DFT results

Compound & System & Theory & Remark & Result \\
\hline
a shorted capacitor of wurtzite Al0.67Sc0.33N (0001) between Pt(111) electrodes & 8 cation planes thick, ordered alloy with zigzag chains of the rarer cation, fcc Pt strained to fit the film, abrupt single-domain model, with Ta in place of the metal of the electrode's first plane at its top interface, polarized toward the top interface, at the interface that the polarization points toward & r2SCAN+rVV10 & not checked against measurements; an electrode reconstructed & areal density of Sc(film)–Ta(electrode) contacts 25.3 per nm²; min. contact length (film Sc to electrode Ta) 2.88 Å; mean contact distance between the film's scandium and the electrode's tantalum atoms 3.73 Å; areal density of Al(film)–Ta(electrode) contacts 21.7 per nm²; min. contact length (film Al to electrode Ta) 3.06 Å; mean contact distance between the film's aluminum and the electrode's tantalum atoms 3.10 Å \\
TiN/Al0.67Sc0.33N/TiN stack in short circuit ((0001)-oriented wurtzite film, Ti-terminated (111) electrodes) & 8 cation planes thick, ordered alloy with zigzag chains of the rarer cation, rock-salt TiN strained to fit the film, abrupt single-domain model, with Ta in place of the metal of the electrode's first plane at its top interface, polarized away from the top interface, at the interface that the polarization points away from & r2SCAN+rVV10 & not checked against measurements; the electrode is strained by up to 5.6%; an electrode reconstructed & areal density of Sc(film)–Ta(electrode) contacts 14.5 per nm²; min. contact length (film Sc to electrode Ta) 2.77 Å; mean contact distance between the film's scandium and the electrode's tantalum atoms 3.25 Å \\